DFT results

We ran G0W0@r²SCAN, before the exciton on Ba4O3(OH)2 in P-3m1 and found that its theoretical band gap by G0W0, before the exciton is 4.36 eV. When La2Mn2O5 in Cmcm is calculated with r²SCAN+U, the largest atomic moment is 4.06 μB, the magnetisation is 0.00 T and the lead of parallel spins over the best other order is -20 meV per magnetic atom. In the lab, RbOH (P21/m) shows a formation enthalpy of -419 kJ/mol, or -1.45 eV/atom (298 K). When rubidium hydroxide in P4/nmm is calculated with DFT (r2SCAN), the formation energy is -1.37 eV/atom. When BaNiSe2 in P4/nmm is calculated with DFT (r2SCAN), the largest atomic moment is 0.95 μB, the magnetisation is 0.00 T, the size of the spin polarisation at Fermi level is 0.0 % and the lead of parallel spins over the best other order is -50 meV per magnetic atom. When VP2O7 in P21/m is calculated with DFT-PBE, the net magnetic moment is 0.10 μB/atom. When LaAuTe in Pnma is calculated with DFT (r2SCAN) (remark: the crystal is unstable), the energy to give off solid Te is 1.26 eV per atom. When CoRh9 in C2/m is calculated with DFT (r2SCAN), the largest atomic moment is 2.20 μB, the magnetisation is 0.00 T, the size of the spin polarisation at Fermi level is 0.0 % and the lead of parallel spins over the best other order is -27 meV per magnetic atom. When BeB2ON2 in Cmc21 is calculated with DFT (r2SCAN), the formation energy is -1.72 eV/atom.